DFT results

tetragonal TcCs₂I₅ in P4/mmm
functional: r2SCAN+rVV10
E_f: -1.0 eV/atom

monoclinic LiRbTeO₄ in P2₁/m
functional: r2SCAN+rVV10
E_f: -1.6 eV/atom

cubic Cr₄MnS₈ in F4̄3m
functional: r2SCAN
E_f: -1.0 eV/atom

ZrMnFe4 in F-43m
functional: r2SCAN
E_f: -0.1 eV/atom

K2NaLiO2 in Ibam
functional: r2SCAN
E_f: -1.4 eV/atom

triclinic Fe₅Na₃O₈ in P1
functional: r2SCAN
E_f: -1.6 eV/atom

B2 ZnMn
functional: PBE
E_f: 0.1 eV/atom

tetragonal Au₂CdF₈ in P422
functional: r2SCAN
E_f: -1.5 eV/atom

RbPd2Ge2 in I4/mmm
functional: r2SCAN
E_f: -0.4 eV/atom

monoclinic Cd₃AsI₃ in Cm
functional: r2SCAN
E_f: -0.5 eV/atom

Tl2MgNiCl6 in P-3m1
functional: r2SCAN+rVV10
E_f: -1.5 eV/atom

triclinic RbSbAsF₇ in P1̄
functional: r2SCAN+D3
E_f: -2.5 eV/atom